detailed balance with unit sticking on r2SCAN+rVV10//rev-vdW-DF2 predicts that AlCl3 adsorbed on Al-terminated NiAl(100) (remark: the same calculation in rev-vdW-DF2 missed its lab check on binding energies) has a log₁₀ of the desorption rate coefficient in s⁻¹ at 200 °C of -13.8, a log₁₀ of the desorption rate coefficient in s⁻¹ at 300 °C of -8.6 and a log₁₀ of the desorption rate coefficient in s⁻¹ at 400 °C of -5.0.